tetragonal Y2Pd12BiSb (#139) was studied in r2SCAN meta-GGA, where its density of states within about 0.4 eV of the Fermi level equals 0.423 states/eV per atom. TiNiSi-type TiPtGe (-1.5% (001) biaxial strain) was studied in DFT (PBEsol) (remark: doubtful: the average over energy may be far from the value at the Fermi level itself, and can even change the other way), where its density of states within about 0.4 eV of the Fermi level equals 0.446 states/eV per atom. Within DFT (PBEsol), monoclinic Ge6Si5C5 (#8) (pressurized to 4 GPa) is found to have a density of states within about 0.4 eV of the Fermi level of 0.223 states/eV per atom. Hf2ZrCr3N6 (P-62m) (on the lattice of Hf2ZrMo3N6) was studied in DFT (PBEsol) (remark: doubtful: the average over energy may be far from the value at the Fermi level itself, and can even change the other way), where its density of states within about 0.4 eV of the Fermi level equals 0.688 states/eV per atom. Within DFT (PBEsol), hexagonal manganese diboride (#191) (under uniaxial strain of +2.4% in the [0001] direction, other dimensions fixed) is found to have a density of states within about 0.4 eV of the Fermi level of 0.270 states/eV per atom, a largest spin moment on one atom of 2.255 μB, a magnetocrystalline anisotropy (positive for an easy axis) of -0.021 meV/atom, a magnetocrystalline anisotropy per volume (positive for an easy axis) of -0.437 MJ/m³, an orbital moment of the most magnetic element of 0.007 μB and an energy relative to the unstrained cell of 4.445 meV/atom. In the lab, unstrained MnB2 (P6/mmm) shows an ordered moment of 2.6 μB (for Mn, 77 K). Within vdW-DF2, Mo2Ta2S3Te5 (P3m1) is found to have a density of states within about 0.4 eV of the Fermi level of 0.489 states/eV per atom, a spin polarisation near the Fermi level of -1.90 % and a largest spin moment on one atom of 0.289 μB. rhombohedral La3Zr3Pd8 (#146) was studied in DFT (PBEsol), where its density of states within about 0.4 eV of the Fermi level equals 0.693 states/eV per atom. trigonal NbPt3S3Se5 (#156) was studied in DFT-LDA, where its density of states within about 0.4 eV of the Fermi level equals 0.349 states/eV per atom. Within HISS, monoclinic Y4Au4SiGe3 (#8) (+1.2% (010) biaxial strain) is found to have a density of states within about 0.4 eV of the Fermi level of 0.320 states/eV per atom. Within DFT (PBEsol), tetragonal Ni9ZnSn2 (#123) is found to have a density of states within about 0.4 eV of the Fermi level of 1.056 states/eV per atom, a spin polarisation near the Fermi level of -19.96 %, a shear modulus (Hill average) of 81.52 GPa, a Young's modulus (Hill average) of 214.3 GPa, an elastic constant C11 of 266.3 GPa and an elastic constant C12 of 152.7 GPa. Within DFT (PBEsol), Lu2Co3NiSi4 (Ibam) (Ibam order with 25% unlike pairs) is found to have a density of states within about 0.4 eV of the Fermi level of 0.614 states/eV per atom and an energy relative to the C222 order of -3.379 meV/atom. TiVSn2S8 (P-3m1) was studied in PBEsol+SOC, where its density of states within about 0.4 eV of the Fermi level equals 0.285 states/eV per atom, its largest spin moment on one atom equals 1.110 μB and its largest orbital moment on one atom, in size equals 0.013 μB. tetragonal FeIr2Zn (#123) (+1% (001) biaxial strain) was studied in MVS, where its density of states within about 0.4 eV of the Fermi level equals 0.637 states/eV per atom, its spin polarisation near the Fermi level equals -2.81 % and its largest spin moment on one atom equals 3.161 μB. Within DFT-LDA, C3HFTe3 (P21/c) (at 4 GPa) is found to have a density of states within about 0.4 eV of the Fermi level of 0.158 states/eV per atom. Within MGGAC, TiIrSi (Pnma) (-1% uniaxial strain along [001]) is found to have a density of states within about 0.4 eV of the Fermi level of 0.589 states/eV per atom. AgInSe2 (R-3m) was studied in MS1, where its density of states within about 0.4 eV of the Fermi level equals 0.291 states/eV per atom. Within DFT (PBEsol), C14 Laves phase NbCo2 is found to have a density of states within about 0.4 eV of the Fermi level of 1.468 states/eV per atom, a spin polarisation near the Fermi level of -5.45 % and a largest spin moment on one atom of 0.497 μB. Within HSE12s, Rh4Cu6NiRu (P-1) is found to have a density of states within about 0.4 eV of the Fermi level of 0.587 states/eV per atom. trigonal Cu5Co7 (#156) was studied in MN15-L, where its density of states within about 0.4 eV of the Fermi level equals 0.649 states/eV per atom, its spin polarisation near the Fermi level equals -61.09 % and its largest spin moment on one atom equals 2.013 μB. orthorhombic V5Re6Si (#65) (constrained to the V5Mn6Si lattice) was studied in r2SCAN meta-GGA, where its density of states within about 0.4 eV of the Fermi level equals 0.421 states/eV per atom. Within TPSS, cubic silicon ditelluride (#205) is found to have a density of states within about 0.4 eV of the Fermi level of 0.565 states/eV per atom. Within DFT (PBEsol), Ba6Zn2AgIn3 (Immm) is found to have a density of states within about 0.4 eV of the Fermi level of 0.763 states/eV per atom. Within SG4, monoclinic Al3Se2S (#12) (ordered Immm structure) is found to have a density of states within about 0.4 eV of the Fermi level of 0.404 states/eV per atom. Within vdW-DF2, monoclinic Ag3Rh3Co6Al4 (#8) is found to have a density of states within about 0.4 eV of the Fermi level of 0.875 states/eV per atom, a spin polarisation near the Fermi level of -56.11 % and a largest spin moment on one atom of 1.669 μB. Within r2SCAN meta-GGA, tetragonal Ti2MoRh (#123) (P4/mmm configuration, 33% heteroatomic pairs) is found to have a density of states within about 0.4 eV of the Fermi level of 0.750 states/eV per atom and an energy relative to the Fm-3m order of 3.872 meV/atom. Within DFT (PBEsol), cubic vanadium monoxide (#216) (remark: not the ground state) is found to have a density of states within about 0.4 eV of the Fermi level of 0.984 states/eV per atom, a spin polarisation near the Fermi level of 57.06 % and a largest spin moment on one atom of 1.613 μB. rhombohedral PuB2C (#166) (+4.5% (10-10) biaxial strain, out-of-plane dimension fixed) was studied in r2SCAN meta-GGA, where its density of states within about 0.4 eV of the Fermi level equals 0.669 states/eV per atom, its spin polarisation near the Fermi level equals 68.16 % and its largest spin moment on one atom equals 4.506 μB. NiSiP2 (R3m) was studied in BEEF-vdW, where its density of states within about 0.4 eV of the Fermi level equals 0.401 states/eV per atom. Within r2SCAN+D3(BJ), monoclinic Pt5Se9Te (#8) (under uniaxial strain of -3.6% in the [001] direction, other dimensions fixed) is found to have a density of states within about 0.4 eV of the Fermi level of 0.251 states/eV per atom, an energy relative to the unstrained cell of 11.99 meV/atom and a uniaxial stress, positive in tension of -5.042 GPa. Within MS2, rhombohedral Sn2Ge2Pb3 (#160) is found to have a density of states within about 0.4 eV of the Fermi level of 0.217 states/eV per atom. cubic La2SbSe (#227) (-1.2% (001) biaxial strain) was studied in HSE06 hybrid DFT, where its density of states within about 0.4 eV of the Fermi level equals 0.326 states/eV per atom. triclinic C8H6N2O2Te4 (#2) (pressurized to 1.5 GPa) was studied in rVV10, where its density of states within about 0.4 eV of the Fermi level equals 0.085 states/eV per atom.